DFT results

BN (boron nitride) (#216), Cr at the B position, charge +1, spin 1, about Td symmetry, nucleus: B with 4 N at 1.56 to 1.57 Å, 4.43 Å from the atom with the most spin, mean of 12 alike | r2SCAN on HSE06 geometries | nuclear quadrupole coupling constant of ¹¹B 0.17 MHz | integrated spin magnetization in the atom's Voronoi volume 0.000 electrons